Calculations on a C atom (in a molecule with no bond to the surface; bonded to 3 H and C; one of 2 alike) of intact adsorbed SiMe3(NEt2) on hydroxylated (0001) surface of α-Al2O3 with a bridging OH density of 15.3 nm⁻² (coverage 0.73 per nm²) with PBEsol ΔSCF on r2SCAN+rVV10 geometries (remark: its lab check passed, but had no case like this) yield a C 1s BE (vs. E_vac of the adsorbate-free surface, one-point calibration to experiment) of 289.60 eV.